With r²SCAN, we obtain for F at the Σ11 (113)[1-10] symmetric tilt grain boundary in fcc Rh (substituting for Rh, 1.19 solute atoms per nm²) a closest F-Rh approach of 2.10 Å, a Bader charge qB of the F impurity of -0.68 e and an additional expansion perpendicular to the boundary plane vs. the clean boundary of -0.01 Å.